First-principles data

r2SCAN+rVV10 gives amorphous Ge25As17Se44Te14 (remark: a learned potential made the glass; its conductivities tend to be high) an amorphous limit of thermal conductivity (Cahill–Pohl) at 300 K of 0.27 W m⁻¹ K⁻¹, a high-temperature limit of the Cahill-Pohl minimum thermal conductivity of 0.28 W m⁻¹ K⁻¹, a vL of 2.29 km s⁻¹ and a vT of 1.28 km s⁻¹. r2SCAN+rVV10 gives a-Zr0.76Y0.24Ox (remark: a learned potential made the glass) an amorphous limit of thermal conductivity (Cahill–Pohl) at 300 K of 1.0 W m⁻¹ K⁻¹, a high-temperature limit of the Cahill-Pohl minimum thermal conductivity of 1.2 W m⁻¹ K⁻¹, a vL of 5.87 km s⁻¹ and a vT of 3.07 km s⁻¹. r2SCAN+rVV10 predicts that a-Se0.51S0.34Sb0.15 (remark: a learned potential made the glass; its conductivities tend to be high) has an amorphous limit of thermal conductivity (Cahill–Pohl) at 300 K of 0.27 W m⁻¹ K⁻¹, a high-temperature limit of the Cahill-Pohl minimum thermal conductivity of 0.27 W m⁻¹ K⁻¹, a vL of 2.22 km s⁻¹ and a vT of 1.19 km s⁻¹. r2SCAN+rVV10 predicts that a-Ti0.3Nb0.26Ta0.24Bi0.2Ox (remark: a learned potential made the glass) has an amorphous limit of thermal conductivity (Cahill–Pohl) at 300 K of 0.76 W m⁻¹ K⁻¹, a high-temperature limit of the Cahill-Pohl minimum thermal conductivity of 0.82 W m⁻¹ K⁻¹, a vL of 4.03 km s⁻¹ and a vT of 2.23 km s⁻¹. r2SCAN+rVV10 gives amorphous Ta70Hf22Nb8 oxide (remark: a learned potential made the glass) an amorphous limit of thermal conductivity (Cahill–Pohl) at 300 K of 0.76 W m⁻¹ K⁻¹, a high-temperature limit of the Cahill-Pohl minimum thermal conductivity of 0.81 W m⁻¹ K⁻¹, a vL of 4.06 km s⁻¹ and a vT of 2.18 km s⁻¹. r2SCAN+rVV10 predicts that amorphous indium tin oxide (Sn/(In+Sn) = 0.29) (remark: a learned potential made the glass) has an amorphous limit of thermal conductivity (Cahill–Pohl) at 300 K of 0.92 W m⁻¹ K⁻¹, a high-temperature limit of the Cahill-Pohl minimum thermal conductivity of 1.0 W m⁻¹ K⁻¹, a vL of 5.12 km s⁻¹ and a vT of 2.58 km s⁻¹. r2SCAN+rVV10 predicts that amorphous Si56La35Sr9 oxide (remark: a learned potential made the glass) has an amorphous limit of thermal conductivity (Cahill–Pohl) at 300 K of 0.85 W m⁻¹ K⁻¹, a high-temperature limit of the Cahill-Pohl minimum thermal conductivity of 0.94 W m⁻¹ K⁻¹, a vL of 4.86 km s⁻¹ and a vT of 2.53 km s⁻¹. r2SCAN+rVV10 gives amorphous silicon-carbon (54 at.% Si and 46 at.% C, 2.253 g/cc) (remark: a learned potential made the glass) an amorphous limit of thermal conductivity (Cahill–Pohl) at 300 K of 1.3 W m⁻¹ K⁻¹, a high-temperature limit of the Cahill-Pohl minimum thermal conductivity of 1.8 W m⁻¹ K⁻¹, a vL of 8.65 km s⁻¹ and a vT of 5.55 km s⁻¹. r2SCAN+rVV10 gives a-Te0.4Se0.35Si0.25 (remark: a learned potential made the glass; its conductivities tend to be high) an amorphous limit of thermal conductivity (Cahill–Pohl) at 300 K of 0.22 W m⁻¹ K⁻¹, a high-temperature limit of the Cahill-Pohl minimum thermal conductivity of 0.23 W m⁻¹ K⁻¹, a vL of 2.06 km s⁻¹ and a vT of 1.12 km s⁻¹. r2SCAN+rVV10 gives amorphous Zn65Ge25Ga10 oxide (remark: a learned potential made the glass) an amorphous limit of thermal conductivity (Cahill–Pohl) at 300 K of 0.92 W m⁻¹ K⁻¹, a high-temperature limit of the Cahill-Pohl minimum thermal conductivity of 1.0 W m⁻¹ K⁻¹, a vL of 4.95 km s⁻¹ and a vT of 2.45 km s⁻¹. r2SCAN+rVV10 gives a-Sn0.73Ga0.21Zr0.06Ox (remark: a learned potential made the glass) an amorphous limit of thermal conductivity (Cahill–Pohl) at 300 K of 1.0 W m⁻¹ K⁻¹, a high-temperature limit of the Cahill-Pohl minimum thermal conductivity of 1.2 W m⁻¹ K⁻¹, a vL of 5.52 km s⁻¹ and a vT of 2.84 km s⁻¹. r2SCAN+rVV10 gives a-Si0.5P0.3K0.2Ox (remark: a learned potential made the glass) an amorphous limit of thermal conductivity (Cahill–Pohl) at 300 K of 0.87 W m⁻¹ K⁻¹, a high-temperature limit of the Cahill-Pohl minimum thermal conductivity of 0.95 W m⁻¹ K⁻¹, a vL of 4.74 km s⁻¹ and a vT of 2.80 km s⁻¹. r2SCAN+rVV10 gives a-S0.39Ge0.37Sb0.24 (remark: a learned potential made the glass; its conductivities tend to be high) an amorphous limit of thermal conductivity (Cahill–Pohl) at 300 K of 0.41 W m⁻¹ K⁻¹, a high-temperature limit of the Cahill-Pohl minimum thermal conductivity of 0.42 W m⁻¹ K⁻¹, a vL of 3.11 km s⁻¹ and a vT of 1.75 km s⁻¹. r2SCAN+rVV10 gives a-Te0.64Ge0.29Sb0.07 (remark: a learned potential made the glass; its conductivities tend to be high) an amorphous limit of thermal conductivity (Cahill–Pohl) at 300 K of 0.25 W m⁻¹ K⁻¹, a high-temperature limit of the Cahill-Pohl minimum thermal conductivity of 0.25 W m⁻¹ K⁻¹, a vL of 2.27 km s⁻¹ and a vT of 1.22 km s⁻¹. r2SCAN+rVV10 gives amorphous hafnium aluminum oxynitride (Hf0.6Al0.4O0.72N0.72) (remark: a learned potential made the glass) an amorphous limit of thermal conductivity (Cahill–Pohl) at 300 K of 1.0 W m⁻¹ K⁻¹, a high-temperature limit of the Cahill-Pohl minimum thermal conductivity of 1.2 W m⁻¹ K⁻¹, a vL of 5.45 km s⁻¹ and a vT of 2.92 km s⁻¹. r2SCAN+rVV10 predicts that a-Hf0.6La0.27Si0.13Ox (remark: a learned potential made the glass) has an amorphous limit of thermal conductivity (Cahill–Pohl) at 300 K of 0.82 W m⁻¹ K⁻¹, a high-temperature limit of the Cahill-Pohl minimum thermal conductivity of 0.89 W m⁻¹ K⁻¹, a vL of 4.52 km s⁻¹ and a vT of 2.34 km s⁻¹.